Crystal	Symmetry	Theory	Remark	Result
interface of In0.1875Ga0.8125Sb with In0.25Al0.75As0.3125Sb0.6875, (001) orientation, at the in-plane lattice constant of GaSb	-	HSE06 + SOC	-	E_c(In0.25Al0.75As0.3125Sb0.6875) - E_c(In0.1875Ga0.8125Sb) 0.465 eV; E_v(In0.1875Ga0.8125Sb) - E_v(In0.25Al0.75As0.3125Sb0.6875) 0.529 eV; calculated bandgap of In0.1875Ga0.8125Sb 0.425 eV; calculated bandgap of In0.25Al0.75As0.3125Sb0.6875 1.42 eV
I4/mmm Ba3In2O6(001) on P42/nmc ZrO2(001)	-	r²SCAN+rVV10	-	W_sep 1.19 J/m2; minimum distance across the interface d_min 1.89 Å; interface dipole potential -2.61 eV
La electrode on amorphous Al2O3	-	r²SCAN	a learned potential made the glass; this method failed a lab check: effective work function on HfO₂	eWF 3.47 eV
amorphous Al0.7Nb0.3O1.8 on GaN	-	r²SCAN	a learned potential made the glass	dielectric film density 3.35 g/cc; high-frequency dielectric constant of the insulator 3.15
Zr3AlO	Pm-3m	r²SCAN	-	relative mass increase Δm/m_0 for the first Mg uptake step 1.9 %
P42/mnm ZnF2(100) on Pca21 Bi2MoO6(100)	-	r²SCAN+rVV10	-	W_sep 1.26 J/m2; minimum distance across the interface d_min 1.92 Å; interface dipole potential 0.489 eV
Y2B2O	R-3m	r²SCAN	-	total magnetic moment per atom 0.0 μ_B/atom
Fd-3m NdPt2(100) on Fm-3m CdF2(110), fit 2	-	r²SCAN+rVV10 with HSE06 band edges	this method failed a lab check: a barrier's change between two metals on one substrate; 4f levels left out	n-type barrier height -0.136 eV; p-type barrier height 5.36 eV